Simulation summary

Within HSE06 (partly with r2SCAN force constants) + T-matrix and Boltzmann transport, O on the P site in 3C-GaP (1E20 defects/cc, defect charge -1, free-carrier scattering off) (remark: the same calculation in r2SCAN missed its lab check on dopants that give free carriers; the defect's scattering is probably a little low; from a small supercell, whose images affect the defect strongly) is found to have a κ_lat at 300 K with the defect modeled as a pure force-constant perturbation of 35.4 W/mK.

Sb on the As site in zinc-blende InAs (F-43m) (electrically neutral, 1x10^20 defects/cc) was studied in PBEsol (partly with r2SCAN force constants) + T-matrix and Boltzmann transport (remark: the same calculation in r2SCAN missed its lab check; the host's gap nearly or wholly closes in this functional), where its lattice thermal conductivity at 300 K with defect scattering from the mass difference only equals 18.9 W/mK and its κ_lat at 300 K with the defect modeled as a pure force-constant perturbation equals 19.0 W/mK.

Li on the Mg site in MgO (Fm-3m) (1E20 defects/cc, defect charge -1, free-carrier scattering off) was studied in HSE06 (partly with r2SCAN force constants) + T-matrix and Boltzmann transport (remark: the same calculation in r2SCAN missed its lab check on dopants that give free carriers; the defect's scattering is probably a little low), where its phonon thermal conductivity at 300 K with mean free paths limited to 20 nm by boundary scattering equals 18.3 W/mK, its phonon thermal conductivity at 300 K with mean free paths limited to 100 nm by boundary scattering equals 30.0 W/mK and its phonon thermal conductivity at 300 K with mean free paths limited to 1000 nm by boundary scattering equals 41.1 W/mK.

Within r2SCAN + T-matrix and Boltzmann transport, Mg on the In site in wurtzite InN (P6_3mc) (-1 charge state, 1 × 10²⁰ defects per cm³, excluding scattering by free carriers, isotropic average) (remark: this method missed its lab check on dopants that give free carriers; the defect's scattering is probably a little low) is found to have a phonon thermal conductivity at 300 K with mean free paths limited to 20 nm by boundary scattering of 9.97 W/mK, a phonon thermal conductivity at 300 K with mean free paths limited to 100 nm by boundary scattering of 22.0 W/mK and a phonon thermal conductivity at 300 K with mean free paths limited to 1000 nm by boundary scattering of 42.9 W/mK.

Mg on the In site in c-In2O3 (In site with C2 symmetry, charge state +1, free-carrier scattering neglected) was studied in PBEsol (partly with r2SCAN force constants) + T-matrix and Boltzmann transport (remark: the same calculation in r2SCAN missed its lab check on dopants that give free carriers; the defect's scattering is probably a little low), where its phonon thermal conductivity at 300 K and a defect density of 1 × 10¹⁷ cm⁻³ equals 12.8 W/mK, its k_L (300 K, defect conc. 1e18 cm⁻³) equals 12.8 W/mK, its lattice heat conductivity for 1 × 10¹⁹ defects per cubic centimeter at 300 K equals 12.6 W/mK, its lattice thermal conductivity κ_L (300 K, 1e20 defects/cm³) equals 11.0 W/mK and its κ_L at 300 K with 1 × 10²¹ defects/cm³ equals 6.67 W/mK.

Within r2SCAN + T-matrix and Boltzmann transport, I on the As site in zinc-blende GaAs (F-43m) (1E20 defects/cc, defect charge +2, free-carrier scattering off) (remark: this method missed its lab check on dopants that give free carriers; the defect's scattering is probably a little low) is found to have a phonon thermal conductivity at 300 K with mean free paths limited to 20 nm by boundary scattering of 5.43 W/mK, a phonon thermal conductivity at 300 K with mean free paths limited to 100 nm by boundary scattering of 9.92 W/mK and a phonon thermal conductivity at 300 K with mean free paths limited to 1000 nm by boundary scattering of 16.1 W/mK.

Within PBEsol (partly with r2SCAN force constants) + T-matrix and Boltzmann transport, Cu on the C site in 4H-SiC (P6_3mc) (4H structure, copper relaxes away from the quasi-cubic carbon site, net charge +3, ignoring scattering by free carriers, mean over all directions) (remark: the same calculation in r2SCAN missed its lab check on dopants that give free carriers; the defect's scattering is probably a little low; may not be converged in the phonon mesh; rough, as it's largely extrapolated to long waves; from a small supercell, whose images affect the defect strongly) is found to have a κ_L at 300 K with 1 × 10²¹ defects/cm³ of 45.5 W/mK.

Within PBEsol (partly with r2SCAN force constants) + T-matrix and Boltzmann transport, Y on the Ga site in monoclinic Ga2O3 (octahedral Ga position, charge q = 0, defect density 1e20 cm⁻³, isotropic average) (remark: the same calculation in r2SCAN missed its lab check) is found to have a lattice thermal conductivity at 300 K with defect scattering from the mass difference only of 16.8 W/mK and a κ_lat at 300 K with the defect modeled as a pure force-constant perturbation of 14.2 W/mK.

A vacancy on the O sublattice of monoclinic HfO2 (threefold-coordinated O site, neutral charge state, defect concentration 1×10²⁰ cm⁻³, directionally averaged) was studied in PBEsol (partly with r2SCAN force constants) + T-matrix and Boltzmann transport (remark: the same calculation in r2SCAN missed its lab check; the host's anharmonic force constants fit less well than usual; a lower structure may have been missed; this charge state may not be the stable one), where its phonon thermal conductivity at 300 K with mean free paths limited to 20 nm by boundary scattering equals 4.93 W/mK, its phonon thermal conductivity at 300 K with mean free paths limited to 100 nm by boundary scattering equals 7.47 W/mK and its phonon thermal conductivity at 300 K with mean free paths limited to 1000 nm by boundary scattering equals 10.3 W/mK.

Within r2SCAN + T-matrix and Boltzmann transport, Na on the Sn site in tetragonal rutile SnO2 (-3 charge state, 1 × 10²⁰ defects per cm³, excluding scattering by free carriers, isotropic average) (remark: this method missed its lab check on dopants that give free carriers; the defect's scattering is probably a little low; the change in the bonds probably reaches beyond the atoms calculated) is found to have a κ_lat at 300 K with the defect modeled as a pure force-constant perturbation of 30.6 W/mK.

F on the As site in cubic BAs (F-43m) (neutral charge state, relaxed off-site F configuration) was studied in r2SCAN + T-matrix and Boltzmann transport (remark: this method missed its lab check), where its phonon thermal conductivity at 300 K and a defect density of 1 × 10¹⁷ cm⁻³ equals 1400 W/mK, its k_L (300 K, defect conc. 1e18 cm⁻³) equals 1070 W/mK, its lattice heat conductivity for 1 × 10¹⁹ defects per cubic centimeter at 300 K equals 381 W/mK and its lattice thermal conductivity κ_L (300 K, 1e20 defects/cm³) equals 97.8 W/mK.

O on the N site in wurtzite AlN (P6_3mc) (direction-averaged, defect charge +1, carrier-phonon scattering not included) was studied in PBEsol (partly with r2SCAN force constants) + T-matrix and Boltzmann transport (remark: the same calculation in r2SCAN missed its lab check on dopants that give free carriers; the defect's scattering is probably a little low), where its phonon thermal conductivity at 300 K and a defect density of 1 × 10¹⁷ cm⁻³ equals 313 W/mK, its k_L (300 K, defect conc. 1e18 cm⁻³) equals 312 W/mK, its lattice heat conductivity for 1 × 10¹⁹ defects per cubic centimeter at 300 K equals 307 W/mK, its lattice thermal conductivity κ_L (300 K, 1e20 defects/cm³) equals 272 W/mK and its κ_L at 300 K with 1 × 10²¹ defects/cm³ equals 167 W/mK.

Within PBEsol (partly with r2SCAN force constants) + T-matrix and Boltzmann transport, interstitial Fe in ZnInGaO4 (R3m) (ordered model, charge +3, 5 unpaired electrons, no free-carrier scattering, 1e20 defects/cm³) (remark: the same calculation in r2SCAN missed its lab check on dopants that give free carriers; the defect's scattering is probably a little low; leaves out scattering by the defect's spin or reorientation; the real, disordered material conducts heat much less well) is found to have an in-plane (⊥ c) lattice thermal conductivity at 300 K of 15.7 W/mK and a lattice contribution to the thermal conductivity in the c direction at 300 K of 13.5 W/mK.

Within HSE06 (partly with r2SCAN force constants) + T-matrix and Boltzmann transport, an interstitial Al atom in wurtzite GaN (P6_3mc) (+3 charge state, 1 × 10²⁰ defects per cm³, excluding scattering by free carriers, isotropic average) (remark: the same calculation in r2SCAN missed its lab check on dopants that give free carriers; the defect's scattering is probably a little low) is found to have a phonon thermal conductivity at 300 K with mean free paths limited to 20 nm by boundary scattering of 12.8 W/mK, a phonon thermal conductivity at 300 K with mean free paths limited to 100 nm by boundary scattering of 22.5 W/mK and a phonon thermal conductivity at 300 K with mean free paths limited to 1000 nm by boundary scattering of 38.0 W/mK.

Within HSE06 (partly with r2SCAN force constants) + T-matrix and Boltzmann transport, a substitutional Te impurity in diamond cubic Si (charge state +1, 1 unpaired electron, free-carrier scattering neglected) (remark: the same calculation in r2SCAN missed its lab check on dopants that give free carriers; leaves out scattering by the defect's spin or reorientation; from a small supercell, whose images affect the defect strongly) is found to have a phonon thermal conductivity at 300 K and a defect density of 1 × 10¹⁷ cm⁻³ of 173 W/mK, a k_L (300 K, defect conc. 1e18 cm⁻³) of 164 W/mK, a lattice heat conductivity for 1 × 10¹⁹ defects per cubic centimeter at 300 K of 129 W/mK and a lattice thermal conductivity κ_L (300 K, 1e20 defects/cm³) of 64.3 W/mK.

C on Al's site in alpha-Al2O3 (R-3c) (neutral, 1 unpaired electron, C relaxed off the site, 1e20 defects/cm³, averaged over directions) was studied in HSE06 (partly with r2SCAN force constants) + T-matrix and Boltzmann transport (remark: the same calculation in r2SCAN missed its lab check; leaves out scattering by the defect's spin or reorientation), where its phonon thermal conductivity at 300 K with mean free paths limited to 20 nm by boundary scattering equals 10.8 W/mK, its phonon thermal conductivity at 300 K with mean free paths limited to 100 nm by boundary scattering equals 17.6 W/mK and its phonon thermal conductivity at 300 K with mean free paths limited to 1000 nm by boundary scattering equals 26.1 W/mK.

Within PBEsol (partly with r2SCAN force constants) + T-matrix and Boltzmann transport, a substitutional Mn impurity in C (Fd-3m) (q = -1, no scattering by free electrons or holes) (remark: the same calculation in r2SCAN missed its lab check on dopants that give free carriers; rough, as it's largely extrapolated to long waves; from a small supercell, whose images affect the defect strongly) is found to have a κ_L at 300 K with 1 × 10²¹ defects/cm³ of 191 W/mK.

Within r2SCAN + T-matrix and Boltzmann transport, Cu on the In site in zinc-blende InP (F-43m) (1E20 defects/cc, defect charge -2, free-carrier scattering off) (remark: this method missed its lab check on dopants that give free carriers; the change in the bonds probably reaches beyond the atoms calculated) is found to have a lattice thermal conductivity at 300 K with defect scattering from the mass difference only of 43.9 W/mK.

B on Ga's site in zinc-blende GaSb (F-43m) (neutral) was studied in r2SCAN + T-matrix and Boltzmann transport (remark: this method missed its lab check), where its phonon thermal conductivity at 300 K and a defect density of 1 × 10¹⁷ cm⁻³ equals 36.2 W/mK, its k_L (300 K, defect conc. 1e18 cm⁻³) equals 36.1 W/mK, its lattice heat conductivity for 1 × 10¹⁹ defects per cubic centimeter at 300 K equals 34.5 W/mK, its lattice thermal conductivity κ_L (300 K, 1e20 defects/cm³) equals 25.9 W/mK and its κ_L at 300 K with 1 × 10²¹ defects/cm³ equals 11.8 W/mK.

Within PBEsol (partly with r2SCAN force constants) + T-matrix and Boltzmann transport, C on Al's site in AlSb (F-43m) (charge +1, no free-carrier scattering, 1e20 defects/cm³) (remark: the same calculation in r2SCAN missed its lab check on dopants that give free carriers; the defect's scattering is probably a little low) is found to have a phonon thermal conductivity at 300 K with mean free paths limited to 20 nm by boundary scattering of 3.42 W/mK, a phonon thermal conductivity at 300 K with mean free paths limited to 100 nm by boundary scattering of 6.90 W/mK and a phonon thermal conductivity at 300 K with mean free paths limited to 1000 nm by boundary scattering of 14.2 W/mK.

C on B's site in BN (F-43m) (neutral, 1 unpaired electron, 1e20 defects/cm³) was studied in PBEsol (partly with r2SCAN force constants) + T-matrix and Boltzmann transport (remark: the same calculation in r2SCAN missed its lab check; leaves out scattering by the defect's spin or reorientation), where its phonon thermal conductivity at 300 K with mean free paths limited to 20 nm by boundary scattering equals 63.2 W/mK, its phonon thermal conductivity at 300 K with mean free paths limited to 100 nm by boundary scattering equals 177 W/mK and its phonon thermal conductivity at 300 K with mean free paths limited to 1000 nm by boundary scattering equals 392 W/mK.